* potassium silver gold antimonide (K₄AgAuSb₂) in C2/m, neutral Au on the Ag site, supercell of 32 atoms: PBE mean outward shift of the defect site's first shell of neighbours -0.031 Å, largest shift of a host atom 0.148 Å
* barium tantalum titanium oxide (Ba₃TaTi₂O₉) in P3̄m1, neutral Ba vacancy (site 1 of 2), supercell of 30 atoms: PBE mean outward shift of the defect site's first shell of neighbours 0.028 Å, largest shift of a host atom 0.248 Å
* Ge₃Si₄ in Cm, neutral Si on the Ge site (site 3 of 6), supercell of 42 atoms: LDA mean outward shift of the defect site's first shell of neighbours -0.038 Å, largest shift of a host atom 0.041 Å
* ScTaFeCo intermetallic in P4mm, neutral Sc vacancy, supercell of 32 atoms: PBE mean outward shift of the defect site's first shell of neighbours -0.019 Å, largest shift of a host atom 0.194 Å
* delta-WN in P-6m2, neutral N vacancy, 36-atom cell: PBEsol mean outward shift of the defect site's first shell of neighbours -0.028 Å, largest shift of a host atom 0.060 Å
* B2 AlPd in Pm3̄m, neutral Pd on the Al site, supercell of 32 atoms: PBEsol mean outward shift of the defect site's first shell of neighbours 0.141 Å, largest shift of a host atom 0.141 Å
* In₂Ga₂As₃P in Fmm2, neutral Ga on the In site, biaxially strained by -1% in the (010) plane (tetragonal {100}), cell of 32 atoms: PBEsol mean outward shift of the defect site's first shell of neighbours -0.134 Å, largest shift of a host atom 0.140 Å
* Si₂GeSn in P3m1, neutral Si vacancy (next to 1 Ge and 3 Sn), supercell of 36 atoms: r2SCAN mean outward shift of the defect site's first shell of neighbours -0.293 Å, largest shift of a host atom 0.367 Å
* cobalt nickel silicide (CoNi₃Si₈) in Pmmm, neutral Co on the Si site (next to 4 Ni), supercell of 24 atoms: PBE mean outward shift of the defect site's first shell of neighbours 0.159 Å, largest shift of a host atom 0.252 Å
* sodium lithium gold germanide (NaLiAu₂Ge₂) in Imm2, neutral Na vacancy, supercell of 24 atoms: PBEsol mean outward shift of the defect site's first shell of neighbours -0.038 Å, largest shift of a host atom 0.101 Å
* silver tin antimonide (Ag₁₂Sn₃Sb) in Pmm2, neutral Sn vacancy (site 1 of 3), supercell of 32 atoms: r2SCAN mean outward shift of the defect site's first shell of neighbours -0.065 Å, largest shift of a host atom 0.086 Å
* Na₂ClBr in R3̄m, neutral Na vacancy, supercell of 28 atoms: LDA mean outward shift of the defect site's first shell of neighbours 0.058 Å, largest shift of a host atom 0.132 Å
* tungsten molybdenum nitride (WMoN₂) in P3m1, neutral W vacancy (site 1 of 2), supercell of 32 atoms: PBEsol mean outward shift of the defect site's first shell of neighbours 0.027 Å, largest shift of a host atom 0.181 Å
* palladium sulfide (PdS₂) in Pbca, neutral Pd on the S site, supercell of 24 atoms: LDA mean outward shift of the defect site's first shell of neighbours -0.081 Å, largest shift of a host atom 0.456 Å
* SnSi4Ge5 in Cm, neutral Ge vacancy (next to 4 Si), 30-atom cell: PBEsol mean outward shift of the defect site's first shell of neighbours -0.621 Å, largest shift of a host atom 2.250 Å
* magnesium zinc oxide (Mg₄ZnO₅) in R3̄m, neutral Zn vacancy, supercell of 40 atoms: PBEsol mean outward shift of the defect site's first shell of neighbours 0.076 Å, largest shift of a host atom 0.097 Å
* Ta₂W₂S₅Se₃ in Cm, neutral Se vacancy (site 3 of 3), supercell of 24 atoms: PBE+D3(BJ) mean outward shift of the defect site's first shell of neighbours -0.144 Å, largest shift of a host atom 0.199 Å
* PbSi4Ge5 in Cm, neutral Pb-on-Si antisite (site 4 of 4), 30-atom cell: PBEsol mean outward shift of the defect site's first shell of neighbours 0.229 Å, largest shift of a host atom 0.231 Å
* GeSe2 in I-42d, neutral Ge-on-Se antisite, 24-atom cell: PBE mean outward shift of the defect site's first shell of neighbours -0.226 Å, largest shift of a host atom 0.703 Å
* W2SSe3 in P3m1, neutral W vacancy (next to 6 Se), 24-atom cell: PBE+D3(BJ) mean outward shift of the defect site's first shell of neighbours -0.057 Å, largest shift of a host atom 0.063 Å
* In3P2As in I-4m2, neutral As-on-In antisite (next to 4 P), 30-atom cell: PBEsol mean outward shift of the defect site's first shell of neighbours -0.032 Å, largest shift of a host atom 0.032 Å
* cadmium indium aluminum oxide (CdInAlO₄) in R3m, neutral Cd vacancy, supercell of 28 atoms: PBE mean outward shift of the defect site's first shell of neighbours 0.044 Å, largest shift of a host atom 0.127 Å
* W₂S₃Se in P3m1, neutral W on the Se site, supercell of 24 atoms: rev-vdW-DF2 mean outward shift of the defect site's first shell of neighbours -0.061 Å, largest shift of a host atom 0.067 Å
* Ga₃Al₂AsSb₄ in Imm2, neutral Sb vacancy (site 1 of 4), supercell of 50 atoms: r2SCAN mean outward shift of the defect site's first shell of neighbours -0.167 Å, largest shift of a host atom 0.684 Å
* SnSi₄C₃Ge₂ in P3m1, neutral Sn on the C site (site 2 of 3), supercell of 30 atoms: PBEsol mean outward shift of the defect site's first shell of neighbours 0.470 Å, largest shift of a host atom 0.682 Å
* cristobalite-type BAsO₄ in I4̄, neutral B vacancy, supercell of 30 atoms: PBE mean outward shift of the defect site's first shell of neighbours -0.073 Å, largest shift of a host atom 0.732 Å
* indium aluminum phosphide (InAlP₂) in R3m, neutral Al vacancy (site 2 of 4), supercell of 48 atoms: PBE mean outward shift of the defect site's first shell of neighbours 0.061 Å, largest shift of a host atom 0.122 Å
* BaFe₂Al₉ intermetallic in P6/mmm, neutral Fe vacancy, supercell of 24 atoms: PBEsol mean outward shift of the defect site's first shell of neighbours 0.004 Å, largest shift of a host atom 0.095 Å
* tungsten molybdenum telluride (WMo₃Te₈) in Imm2, neutral Mo vacancy (site 1 of 2), supercell of 24 atoms: rev-vdW-DF2 mean outward shift of the defect site's first shell of neighbours -0.070 Å, largest shift of a host atom 0.087 Å
* HfSi₃O₈ in C2/m, neutral Si vacancy (site 2 of 2), supercell of 24 atoms: PBEsol mean outward shift of the defect site's first shell of neighbours 0.151 Å, largest shift of a host atom 0.369 Å
* WMo in Imma, neutral W-on-Mo antisite, 36-atom cell: r2SCAN mean outward shift of the defect site's first shell of neighbours 0.002 Å, largest shift of a host atom 0.002 Å
* lithium magnesium hydride (LiMgH₃) in R3c, neutral Mg vacancy, supercell of 70 atoms: PBE mean outward shift of the defect site's first shell of neighbours 0.124 Å, largest shift of a host atom 0.398 Å